Task: estimate the r²SCAN result for BeOs2V4Si [Pm].
Answer: density 10.31 g/cm³, energy above competing phases 33 meV/atom, cohesive energy 5.88 eV/atom and states at Fermi level 0.52 per eV per atom

Q: What does r²SCAN give for Ni2Sr [Fd-3m]?
A: The density is 6.85 g/cm³, the cohesive energy is 3.60 eV/atom and the states at Fermi level is 0.83 per eV per atom.

Task: estimate the GGA-PBE result for Ga2Nb3 [P4/mbm].
Answer: density 8.19 g/cm³, energy above competing phases -22 meV/atom, cohesive energy 5.61 eV/atom and states at Fermi level 0.40 per eV per atom

Task: estimate the r²SCAN+D4 result for AuHg2Te2F [P2_1].
Answer: density 9.28 g/cm³ and energy above competing phases 33 meV/atom

Task: estimate the GGA-PBE result for CsTaBr6 [R-3].
Answer: density 4.19 g/cm³, energy above competing phases 9 meV/atom and cohesive energy 3.34 eV/atom

In the lab, Al4Gd (phase not stated) shows a density of 4.568 g/cm³ (X-ray density).
Task: estimate the r²SCAN result for Al4Gd [Imma].
Answer: density 4.63 g/cm³, energy above competing phases 10 meV/atom, cohesive energy 4.03 eV/atom and states at Fermi level 0.23 per eV per atom

Q: What does GGA-PBE give for Be3Cr4 [P6/mmm]?
A: The density is 5.62 g/cm³, the cohesive energy is 3.99 eV/atom and the states at Fermi level is 1.15 per eV per atom.

Q: What does r²SCAN give for Al2ReO3C3N3 [R3]?
A: The density is 4.25 g/cm³, the energy above competing phases is 605 meV/atom and the cohesive energy is 5.83 eV/atom.

Q: What does r²SCAN give for potassium nonachloroditungstate(III) [R32]?
A: The density is 3.01 g/cm³, the energy above competing phases is 65 meV/atom and the cohesive energy is 3.66 eV/atom.

Task: estimate the r²SCAN+rVV10 result for Hg5Te2Br12 [P1].
Answer: density 5.85 g/cm³ and cohesive energy 1.85 eV/atom

Task: estimate the r²SCAN+U+rVV10 result for FeNiBr4 [P2_1].
Answer: density 4.88 g/cm³

Task: estimate the r²SCAN result for Ni3ZnMg2O6 [Pmmm].
Answer: density 5.81 g/cm³, energy above competing phases 18 meV/atom and cohesive energy 4.83 eV/atom

Q: What does r²SCAN give for Pb2Pd2Ba [P4/nmm]?
A: The density is 9.68 g/cm³, the cohesive energy is 3.77 eV/atom and the states at Fermi level is 0.61 per eV per atom.

In the lab, LaB3O6 (monoclinic, C2/c) shows a density of 4.18 g/cm³ (single crystal).
Q: What does GGA-PBE give for lanthanum metaborate [P6_3] (no spin)?
A: The density is 4.78 g/cm³ and the cohesive energy is 6.79 eV/atom.

Task: estimate the r²SCAN result for In11Sr3 [Immm].
Answer: density 6.36 g/cm³, energy above competing phases 7 meV/atom, cohesive energy 2.69 eV/atom and states at Fermi level 0.38 per eV per atom

Task: estimate the GGA-PBEsol result for PdPbF6 [R-3].
Answer: density 6.84 g/cm³